{"compound": "Y₃ScPt₄Ag₄", "space_group": "Cm", "system": "+3.6% uniaxial strain along [100]", "method": "DFT-r2SCAN", "volume [Å³ per atom]": 20}
{"compound": "Zr₂TaMn₃", "space_group": "P4/mmm", "system": "+1.6% uniaxial strain along [001]", "method": "optPBE-vdW", "volume [Å³ per atom]": 16}
{"compound": "Y₆IrO₁₂", "space_group": "R3̄", "method": "MACE-MPA-0 (machine-learned potential)", "elastic constant C44 [GPa]": 65.44, "Poisson's ratio (Hill average)": 0.313, "longitudinal speed of sound in a polycrystal [km/s]": 6.199, "transverse speed of sound in a polycrystal [km/s]": 3.236, "elastic Debye temperature [K]": 448.5}
{"compound": "Mn₂Ga₅", "space_group": "P4/mbm", "system": "+3.6% biaxial strain in the (110) plane, other dimensions held", "method": "DFT-r2SCAN", "remark": "doubtful", "energy relative to the unstrained cell [meV/atom]": 19.30, "mean in-plane stress, positive in tension [GPa]": 4.095}
{"compound": "HfZr₂CoNi₂Al₃", "space_group": "Amm2", "system": "+1% biaxial strain in the (001) plane", "method": "DFT-r2SCAN", "volume [Å³ per atom]": 16}
{"compound": "Nb₃Au", "space_group": "P4/nmm", "system": "on the lattice of Nb3Cu", "method": "DFT-HSE06", "theoretical band gap [eV]": 0.0, "observed": "unstrained Nb3Au (phase not stated): band gap 0 eV (a metal, no gap)"}
{"compound": "Lu₄PAsSb₂", "space_group": "P2/m", "method": "DFT-HSE06", "theoretical band gap [eV]": 0.0}
{"compound": "C₁₀H₁₀Cl₂HgN₆O₂", "space_group": "P1̄", "method": "DFT (LDA)", "remark": "doubtful", "electron effective mass [electron masses]": 6.87}
{"compound": "Sc₅SiTe₄", "space_group": "I4/m", "system": "+4.5% biaxial strain in the (001) plane", "method": "WC", "theoretical band gap [eV]": 0.0}
{"compound": "Nb₄W₂Si₃Ge", "space_group": "Amm2", "method": "DFT-r2SCAN", "volume [Å³ per atom]": 15}
{"compound": "Au₄Cu₃", "space_group": "I4/mmm", "method": "DFT-r2SCAN", "lowest optical phonon at the zone centre (negative if imaginary) [cm⁻¹]": 45.39}
{"compound": "ZrMn2Zn3", "space_group": "P4/mmm", "system": "-1% biaxial strain in the (001) plane", "method": "DFT-r2SCAN", "magnetic moment [μB per atom]": 0.0}